First-principles data

[HSE06 hybrid DFT] GaN, nitrogen–tin complex (Nᵢ–Sn(Ga)), in its lowest form at each charge (remark: not checked against measurements): lowest principal value of the force dipole tensor at defect charge q = 0 (positive when it dilates the crystal) = 13.4 eV, intermediate eigenvalue of the elastic dipole tensor in charge state 0 (positive for lattice expansion) = 22.3 eV, largest eigenvalue of the defect force-dipole tensor at charge 0 (positive when the defect expands the lattice) = 23.5 eV
[DD-r2SCAN] HfZrO₄ in Pc, monoclinic, yttrium–tungsten complex (Y(Hf)–W(Hf)), an ordered alloy, in its lowest form at each charge (remark: not checked against measurements): min eig(Pij), elastic dipole tensor, q = +1, EF − E_VBM = 0 (positive for expansion) = -1.2 eV, elastic dipole P_mid (intermediate eigenvalue, positive for outward expansion of the crystal), charge +1, EF = VBM = 3.7 eV, elastic dipole tensor, max. principal value (q = +1, EF at VBM, > 0 for expansion) = 6.4 eV
[r2SCAN meta-GGA] alpha-quartz SiO₂, copper–aluminum complex (Cuᵢ–Al(Si)), in its lowest form at each charge (remark: not checked against measurements): lowest principal value of the force dipole tensor at defect charge q = 0 (positive when it dilates the crystal) = 2.8 eV, intermediate eigenvalue of the elastic dipole tensor in charge state 0 (positive for lattice expansion) = 3.6 eV, largest eigenvalue of the defect force-dipole tensor at charge 0 (positive when the defect expands the lattice) = 6.8 eV
[r2SCAN meta-GGA] C-type Y₂O₃, oxygen–hafnium complex (Oᵢ–Hf(Y)), in its lowest form at each charge (remark: not checked against measurements): min eig(Pij), elastic dipole tensor, q = -1, EF − E_VBM = 0 (positive for expansion) = -3.3 eV, elastic dipole P_mid (intermediate eigenvalue, positive for outward expansion of the crystal), charge -1, EF = VBM = 0.3 eV, elastic dipole tensor, max. principal value (q = -1, EF at VBM, > 0 for expansion) = 2.6 eV
[r2SCAN meta-GGA] cubic BN, hydrogen–magnesium complex (Hᵢ–Mg(B)), in its lowest form at each charge (remark: not checked against measurements): min eig(Pij), elastic dipole tensor, q = -2, EF − E_VBM = 0 (positive for expansion) = 34.4 eV, elastic dipole P_mid (intermediate eigenvalue, positive for outward expansion of the crystal), charge -2, EF = VBM = 35.5 eV, elastic dipole tensor, max. principal value (q = -2, EF at VBM, > 0 for expansion) = 40.2 eV
[HSE06 hybrid DFT] corundum (Al₂O₃), zinc–magnesium complex (Zn(Al)–Mg(Al)), in its lowest form at each charge (remark: the supercell may bias an open shell's anisotropy; not checked against measurements): lowest principal value of the force dipole tensor at defect charge q = 0 (positive when it dilates the crystal) = 11.6 eV, intermediate eigenvalue of the elastic dipole tensor in charge state 0 (positive for lattice expansion) = 15.0 eV, largest eigenvalue of the defect force-dipole tensor at charge 0 (positive when the defect expands the lattice) = 17.1 eV
[r2SCAN meta-GGA] CuAu-type InGaAs₂, vanadium interstitial defect, an ordered alloy, in the lowest form on its migration path (remark: not checked against measurements): min eig(Pij), elastic dipole tensor, q = +2, EF − E_VBM = 0 (positive for expansion) = 1.5 eV, elastic dipole P_mid (intermediate eigenvalue, positive for outward expansion of the crystal), charge +2, EF = VBM = 5.5 eV, elastic dipole tensor, max. principal value (q = +2, EF at VBM, > 0 for expansion) = 7.5 eV
[DD-r2SCAN] tetragonal ZrSiO₄ in I4₁/amd, tetragonal, nitrogen–nitrogen complex (N(O)–N(O)), in its lowest form at each charge (remark: not checked against measurements): lowest principal value of the force dipole tensor at defect charge q = 0 (positive when it dilates the crystal) = -5.1 eV, intermediate eigenvalue of the elastic dipole tensor in charge state 0 (positive for lattice expansion) = 5.2 eV, largest eigenvalue of the defect force-dipole tensor at charge 0 (positive when the defect expands the lattice) = 10.0 eV
[DD-r2SCAN] ZnO, substitutional iridium on the zinc site (Ir(Zn)), in its lowest form at each charge (remark: not checked against measurements): min eig(Pij), elastic dipole tensor, q = +3, EF − E_VBM = 0 (positive for expansion) = 11.9 eV, elastic dipole P_mid (intermediate eigenvalue, positive for outward expansion of the crystal), charge +3, EF = VBM = 19.2 eV, elastic dipole tensor, max. principal value (q = +3, EF at VBM, > 0 for expansion) = 19.2 eV
[DFT (PBEsol)] wurtzite BeO in P6₃mc, hexagonal, hafnium interstitial defect (Hfᵢ), in the lowest form on its migration path (remark: a rival form or path lies close; not checked against measurements): min eig(Pij), elastic dipole tensor, q = +4, EF − E_VBM = 0 (positive for expansion) = 29.0 eV, elastic dipole P_mid (intermediate eigenvalue, positive for outward expansion of the crystal), charge +4, EF = VBM = 31.2 eV, elastic dipole tensor, max. principal value (q = +4, EF at VBM, > 0 for expansion) = 48.3 eV
[r2SCAN meta-GGA] zinc-blende GaAs in F-43m, Ni on Ga's site, in its lowest form at each charge: min eig(Pij), elastic dipole tensor, q = -2, EF − E_VBM = 0 (positive for expansion) = -5.3 eV, elastic dipole P_mid (intermediate eigenvalue, positive for outward expansion of the crystal), charge -2, EF = VBM = -1.1 eV, elastic dipole tensor, max. principal value (q = -2, EF at VBM, > 0 for expansion) = -1.1 eV
[HSE06 hybrid DFT] 3C-SiC in F-43m, cubic, carbon–boron complex (C(Si)–B(Si)), in its lowest form at each charge (remark: not checked against measurements): lowest principal value of the force dipole tensor at defect charge q = 0 (positive when it dilates the crystal) = -24.1 eV, intermediate eigenvalue of the elastic dipole tensor in charge state 0 (positive for lattice expansion) = -23.3 eV, largest eigenvalue of the defect force-dipole tensor at charge 0 (positive when the defect expands the lattice) = -11.7 eV
[DD-r2SCAN] beta-Ga₂O₃, germanium–carbon complex (Ge(Ga)–C(O)), in its lowest form at each charge (remark: not checked against measurements): min eig(Pij), elastic dipole tensor, q = +1, EF − E_VBM = 0 (positive for expansion) = -7.4 eV, elastic dipole P_mid (intermediate eigenvalue, positive for outward expansion of the crystal), charge +1, EF = VBM = 8.4 eV, elastic dipole tensor, max. principal value (q = +1, EF at VBM, > 0 for expansion) = 10.3 eV
[DD-r2SCAN] cubic BAs, arsenic–arsenic complex (As(B)–As(B)), in its lowest form at each charge (remark: not checked against measurements): lowest principal value of the force dipole tensor at defect charge q = 0 (positive when it dilates the crystal) = 21.3 eV, intermediate eigenvalue of the elastic dipole tensor in charge state 0 (positive for lattice expansion) = 31.5 eV, largest eigenvalue of the defect force-dipole tensor at charge 0 (positive when the defect expands the lattice) = 38.8 eV
[DD-r2SCAN] monoclinic HfO2 in P21/c, Lu on Hf's site next to Nb on Hf's site, in its lowest form at each charge (remark: not checked against measurements): lowest principal value of the force dipole tensor at defect charge q = 0 (positive when it dilates the crystal) = -0.6 eV, intermediate eigenvalue of the elastic dipole tensor in charge state 0 (positive for lattice expansion) = 1.5 eV, largest eigenvalue of the defect force-dipole tensor at charge 0 (positive when the defect expands the lattice) = 3.9 eV
[HSE06 hybrid DFT] AlAs, vacancy–hafnium complex (V(Al)–Hf(Al)), in the lowest form on its migration path (remark: not checked against measurements): min eig(Pij), elastic dipole tensor, q = -2, EF − E_VBM = 0 (positive for expansion) = -7.4 eV, elastic dipole P_mid (intermediate eigenvalue, positive for outward expansion of the crystal), charge -2, EF = VBM = -3.4 eV, elastic dipole tensor, max. principal value (q = -2, EF at VBM, > 0 for expansion) = -0.5 eV
[DD-r2SCAN] ZnSe, indium–chlorine complex (In(Zn)–Cl(Se)), in its lowest form at each charge (remark: not checked against measurements): lowest principal value of the force dipole tensor at defect charge q = 0 (positive when it dilates the crystal) = -1.0 eV, intermediate eigenvalue of the elastic dipole tensor in charge state 0 (positive for lattice expansion) = 6.7 eV, largest eigenvalue of the defect force-dipole tensor at charge 0 (positive when the defect expands the lattice) = 8.6 eV
[r2SCAN meta-GGA] rutile SnO₂ in P4₂/mnm, tetragonal, substitutional vanadium on the tin site, in its lowest form at each charge (remark: not checked against measurements): min eig(Pij), elastic dipole tensor, q = +1, EF − E_VBM = 0 (positive for expansion) = -14.6 eV, elastic dipole P_mid (intermediate eigenvalue, positive for outward expansion of the crystal), charge +1, EF = VBM = -12.5 eV, elastic dipole tensor, max. principal value (q = +1, EF at VBM, > 0 for expansion) = -7.3 eV
[HSE06 hybrid DFT] A-type La₂O₃, yttrium–hafnium complex (Y(La)–Hf(La)), in its lowest form at each charge (remark: the supercell may bias an open shell's anisotropy; not checked against measurements): lowest principal value of the force dipole tensor at defect charge q = 0 (positive when it dilates the crystal) = -10.6 eV, intermediate eigenvalue of the elastic dipole tensor in charge state 0 (positive for lattice expansion) = -5.6 eV, largest eigenvalue of the defect force-dipole tensor at charge 0 (positive when the defect expands the lattice) = 0.9 eV
[r2SCAN meta-GGA] Si, fluorine–platinum complex (Fᵢ–Pt(Si)), in its lowest form at each charge: lowest principal value of the force dipole tensor at defect charge q = 0 (positive when it dilates the crystal) = -1.4 eV, intermediate eigenvalue of the elastic dipole tensor in charge state 0 (positive for lattice expansion) = 3.5 eV, largest eigenvalue of the defect force-dipole tensor at charge 0 (positive when the defect expands the lattice) = 18.4 eV
[HSEsol] rhombohedral LaAlO₃, silicon–magnesium complex (Si(Al)–Mg(Al)), in its lowest form at each charge (remark: rough, as the host's stress is far from linear; the supercell may bias an open shell's anisotropy; not checked against measurements): min eig(Pij), elastic dipole tensor, q = +1, EF − E_VBM = 0 (positive for expansion) = -3.2 eV, elastic dipole P_mid (intermediate eigenvalue, positive for outward expansion of the crystal), charge +1, EF = VBM = 5.9 eV, elastic dipole tensor, max. principal value (q = +1, EF at VBM, > 0 for expansion) = 7.5 eV
[HSE06 hybrid DFT] sinoite (Si₂N₂O), sulfur interstitial defect (Sᵢ), in the lowest form on its migration path (remark: a rival form or path lies close; not checked against measurements): lowest principal value of the force dipole tensor at defect charge q = 0 (positive when it dilates the crystal) = 3.2 eV, intermediate eigenvalue of the elastic dipole tensor in charge state 0 (positive for lattice expansion) = 5.6 eV, largest eigenvalue of the defect force-dipole tensor at charge 0 (positive when the defect expands the lattice) = 6.8 eV
[HSE06 hybrid DFT] cubic Sc₂O₃ in Ia-3, cubic, nitrogen–magnesium complex (N(O)–Mg(Sc)), in its lowest form at each charge (remark: the supercell may bias an open shell's anisotropy; not checked against measurements): min eig(Pij), elastic dipole tensor, q = +1, EF − E_VBM = 0 (positive for expansion) = -4.9 eV, elastic dipole P_mid (intermediate eigenvalue, positive for outward expansion of the crystal), charge +1, EF = VBM = 4.0 eV, elastic dipole tensor, max. principal value (q = +1, EF at VBM, > 0 for expansion) = 6.2 eV
[HSE06 hybrid DFT] AlN, sulfur–carbon complex (S(N)–C(N)), in its lowest form at each charge (remark: not checked against measurements): min eig(Pij), elastic dipole tensor, q = +1, EF − E_VBM = 0 (positive for expansion) = 16.2 eV, elastic dipole P_mid (intermediate eigenvalue, positive for outward expansion of the crystal), charge +1, EF = VBM = 20.1 eV, elastic dipole tensor, max. principal value (q = +1, EF at VBM, > 0 for expansion) = 24.8 eV